Calculated properties

Q: What does PBE+D3 give for CuHgCl₄ (P4̄m2, tetragonal) (remark: doubtful: it includes the strain energy of another functional's geometry)?
A: The formation enthalpy is -0.52 eV per atom.

Task: estimate the PET-OMat-S (machine-learned potential) result for TaNbWC3 (P3m1).
Answer: formation enthalpy -0.31 eV per atom